Computed values

According to r2SCAN, BRuTa in P-62m, No. 189 has a net magnetization of 0.00 μ_B/atom. At the r2SCAN level, Eu2Be3SiP2 in P3m1 shows a maximum local moment m_max of 6.73 Bohr magnetons, a magnetisation μ0M of 1.15 T, a spin polarization ratio at the Fermi energy (absolute value) of 92 % and a ferromagnetic stabilization energy relative to the lowest competing magnetic order of 5 meV per magnetic atom. At the PBE level, VS in Pnma shows a net magnetization of 0.00 μ_B/atom. According to HSE06, Li₃O₈Y₃Zr in C222, No. 21 has a calculated band gap Eg of 5.92 eV. According to r2SCAN+rVV10, CdCu₂S₄Si in I-42m, No. 121 has an E_f of -0.64 eV per atom. At the r2SCAN+U level, brownmillerite GaMnO₅Sr₂ shows a calculated density of 5.25 g/cm³ and an energy relative to competing phases of -7 meV per atom. At the r2SCAN+U level, Cr₃LiO₈ in Pnnm, No. 58 shows an average volume per atom of 11.6 Å³/atom. Experiment gives CrPO4 (Cmcm) an ordered moment of 2.5 μB (β, CrVO4 type, for Cr, neutron diffraction). According to PBE, β-chromium(III) phosphate has a maximum local moment m_max of 2.35 Bohr magnetons, a magnetisation μ0M of 0.00 T and a ferromagnetic stabilization energy relative to the lowest competing magnetic order of -21 meV per magnetic atom. According to a learned potential, on a structure that the potential relaxed and DFT didn't, K2Tl2Al3F13 in Pbam has a volume after relaxation with a machine-learning interatomic potential instead of DFT of 14.18 Å³/atom, a formation energy from a machine-learning potential on its own relaxed structure without DFT relaxation of -3.348 eV per atom and a MLIP energy above competing phases (MLIP-relaxed structure, no DFT relaxation) of 21 meV per atom. At the r2SCAN+rVV10 level, AsMg₃Sb in Cmmm, No. 65 shows a calculated density of 3.49 g/cm³, an energy relative to competing phases of 28 meV per atom and an atomization energy per atom of 2.87 eV per atom. According to r2SCAN, ReNi2 in P63/mmc has an average volume per atom of 11.6 Å³/atom. According to r2SCAN, NaCaAl4 in F-43m has an E_f of -0.16 eV per atom. At the PBE level, CuVO3 in R32 shows an average volume per atom of 51.3 Å³/atom. At the PBEsol with the coupling to phonons level, AlBaSi in P-6m2, No. 187 shows a Sommerfeld coefficient of 6.48 mJ/(mol K²). At the r2SCAN level, Ni₁₆Si₇Ta₆ in Fm-3m, No. 225 shows a net magnetization of 0.00 μ_B/atom. In experiments on La5S8Tl (Th3P4 type, I-43d), the density is 5.63 g/cm³ (X-ray density). At the r2SCAN level, La₅S₈Tl in I-4, No. 82 shows a calculated density of 5.56 g/cm³, an energy relative to competing phases of 10 meV per atom and an atomization energy per atom of 5.53 eV per atom. According to r2SCAN, hexagonal lutetium hydroxide has an average volume per atom of 8.2 Å³/atom. According to r2SCAN, BCrN₂ in R-3m, No. 166 has a maximum local moment m_max of 2.46 Bohr magnetons, a magnetisation μ0M of 0.00 T and a ferromagnetic stabilization energy relative to the lowest competing magnetic order of -48.4 meV per magnetic atom. According to PBE, AgCrF₂O in Pmma, No. 51 has a calculated density of 5.89 g/cm³, an energy relative to competing phases of 237 meV per atom, an atomization energy per atom of 4.05 eV per atom and a Fermi-level density of states of 0.03 per eV per atom. According to HSE06, BaSrScNbO6 in I-4 has a net magnetization of 0.00 μ_B/atom. At the r2SCAN level, O₆Tc₂Th in P-31m, No. 162 shows an E_f of -2.45 eV per atom. According to r2SCAN+rVV10, vanadium phosphorus triselenide in P312, No. 149 has an average volume per atom of 21.3 Å³/atom. According to r2SCAN, P₂SrZn₂ in I4/mmm, No. 139 has an E_f of -0.75 eV per atom. At the r2SCAN level, CoLiNNi₂ in P4/mmm, No. 123 shows an average volume per atom of 10.3 Å³/atom.